First-principles data

- GdHfW3(N2)(N3)23 (space group P1, #1): r2SCAN+rVV10 compression modulus 9 GPa
- Sc2Zr3WN6 (space group C2/m, #12): r²SCAN compression modulus 257 GPa
- CsNi10Ge6 (space group P4/mmm, #123): r²SCAN compression modulus 37 GPa
- Sr2Zr3O8 (space group C2/m, #12): r²SCAN compression modulus 115 GPa
- Hf3CN (space group R3m, #160): r²SCAN compression modulus 195 GPa
- Co3WN4 (space group Pmn21, #31): r²SCAN compression modulus 145 GPa
- CdAl2S4 (space group Pnma, #62): r²SCAN compression modulus 39 GPa; vs measured: CdAl2S4 (tetragonal, I-4): bulk modulus 44.6 GPa
- Sc2Pd3Ga (space group P-3m1): r²SCAN compression modulus 132 GPa
- Sr2NiPdB2N2 (space group Pccm, #49): r²SCAN compression modulus 113 GPa
- Zn2NiO4 (space group P4122, #91): r2SCAN+U compression modulus 190 GPa
- Zr3Ru4Bi (space group P4/mmm, #123): r2SCAN+rVV10 compression modulus 190 GPa
- CsPt4Si4 (space group I4/m, #87): r²SCAN compression modulus 125 GPa